DFT results

DFT-r2SCAN gives orthorhombic In<sub>5</sub>Sb [Amm2] a ρ × λ (worst axis) of 18.3 ×10⁻¹⁶ Ω m². DFT-r2SCAN gives Sr2Ir2CuSi3 [Amm2] a ρ × λ (worst axis) of 26.3 ×10⁻¹⁶ Ω m². DFT-r2SCAN predicts that hexagonal ScZnGa [P6<sub>3</sub>mc] has a ρ × λ (worst axis) of 92.0 ×10⁻¹⁶ Ω m². DFT-r2SCAN gives orthorhombic Hf<sub>3</sub>CuO [Cmcm] a ρ × λ (worst axis) of 22.6 ×10⁻¹⁶ Ω m². DFT-r2SCAN gives orthorhombic CoB [Pnma] a ρ × λ (worst axis) of 146 ×10⁻¹⁶ Ω m². DFT-r2SCAN predicts that orthorhombic La<sub>2</sub>AgAuZn<sub>4</sub> [Amm2] has a ρ × λ (worst axis) of 19.0 ×10⁻¹⁶ Ω m². DFT-r2SCAN gives orthorhombic La<sub>3</sub>ScGa<sub>2</sub> [Ibam] a ρ × λ (worst axis) of 39.4 ×10⁻¹⁶ Ω m² and a transport spin polarisation of 61 %. DFT-r2SCAN gives orthorhombic La<sub>5</sub>RhGe<sub>2</sub> [Pbam] a ρ × λ (worst axis) of 87.7 ×10⁻¹⁶ Ω m² and a transport spin polarisation of -3 %.